Task: estimate the DFT-r2SCAN result for ScRhGe (Ima2).
Answer: D_calc 7.47 g/cm^3, energy relative to the most stable decomposition products -66 meV per atom, cohesive energy per atom 5.51 eV atom⁻¹ and density of states at the Fermi level 0.44 per eV per atom

Task: estimate the DFT-r2SCAN result for MgTa₂N₄ (Fd-3m).
Answer: D_calc 8.66 g/cm^3, energy relative to the most stable decomposition products 32 meV per atom and cohesive energy per atom 6.52 eV atom⁻¹